First-principles data

1. C14 GdRu$_{2}$: DFT (r2SCAN) A$_{U}$ 0.04
2. Ni3Rh2B2 [C2/m]: DFT (r2SCAN) A$_{U}$ 0.77
3. Nb3AlB4 [Pmmm]: DFT (r2SCAN) A$_{U}$ 0.58
4. Cu$_{4}$ScTi [P4/mmm, #123]: DFT (r2SCAN) A$_{U}$ 3.1
5. O$_{4}$PdSb [I4$_{1}$md, #109]: DFT (r2SCAN) A$_{U}$ 4.3
6. Ta4AuC3 [P63/mmc]: DFT (r2SCAN) A$_{U}$ 0.19
7. AuLaPd$_{2}$ [Pmma, #51]: DFT (r2SCAN) A$_{U}$ 1.0
8. PtSc$_{3}$Si$_{3}$ [Pnma, #62]: DFT (r2SCAN) A$_{U}$ 0.06
9. Ba$_{2}$PtSr$_{6}$ [Fm$\bar{3}$m, #225]: DFT (r2SCAN) A$_{U}$ 1.1
10. La6PtP2Se3 [C2/m]: r²SCAN+rVV10 A$_{U}$ 0.65
11. NiRh$_{2}$Y$_{3}$ [P$\bar{3}$m1, #164]: DFT (r2SCAN) A$_{U}$ 0.04
12. Ga$_{4}$La$_{2}$Pt$_{3}$Zn [P$\bar{4}$m2, #115]: DFT (r2SCAN) A$_{U}$ 0.78
13. Y6AlSi2 [Immm]: DFT (r2SCAN) A$_{U}$ 0.17
14. CaGe$_{2}$IrY [C2/m, #12]: DFT (r2SCAN) A$_{U}$ 1.2
15. orthorhombic ErVO3: r²SCAN+U A$_{U}$ 0.10
16. Ir$_{4}$La$_{2}$MgSn$_{3}$ [P$\bar{4}$m2, #115]: DFT (r2SCAN) A$_{U}$ 0.33